Calculated properties

Q: What does HLE17 give for a Fe-for-Ag substitution (site 2 of 2) in orthorhombic Ag$_{3}$PSe$_{4}$ in Pmn2$_{1}$, #31 (1 in 12)?
A: The net μ$_{spin}$ per cell is 3 μB and the largest on-site spin moment is 2.983 μB.